rhombohedral ordered In0.5Al1.5O3 (R3), +1.2% biaxial strain parallel to (0001); MACE-MPA-0 (machine-learned potential); volume 10 Å³/atom
trigonal ordered In0.5Ga0.5N (P3m1), sheared by +1.5% between the [11-20] and [1-100] axes; GFN1-xTB (tight binding); energy relative to the unstrained cell 0.404 meV/atom; shear stress 0.579 GPa
trigonal TiCs2F6 (P-3m1), -0.75% biaxial strain parallel to (0001); DFT (PBEsol); static dielectric constant 8
monoclinic Al3YO6 (C2/m); DFT (PBE) (remark: doubtful); hole mass (harmonic mean over directions) 1.874 m_e
AlB2-type NbB2, +2% uniaxial deformation along [0001]; SevenNet-l3i5 (machine-learned potential); energy relative to the unstrained cell 3.276 meV/atom; uniaxial stress, positive in tension 5.479 GPa
monoclinic ordered Sn0.25Ge0.75Se (Pm); LAK; mean electron effective mass 0.24 m_e
tetragonal Ni3Pd3FeMn (P-4m2), ε_biax = -2.4% in the (100) plane, all other strains zero; DFT (PBEsol); density of states within about 0.2 eV of the Fermi level 0.672 states/eV per atom; spin polarisation near the Fermi level -35.02 %; largest spin moment on one atom 3.571 μB; mean in-plane stress, positive in tension -11.81 GPa
ordered In0.5Ga0.5Se, nanosheet, strained +4% along both in-plane axes; hybrid DFT (HSE06); electron affinity 4.5 eV